r²SCAN predicts that Mn diffusion along the Σ13 (431)[-111] symmetric tilt grain boundary in fcc Cu (remark: this method missed its lab check) has an energy of the segregated solute minus that at its most stable site in bulk Cu of -0.43 eV.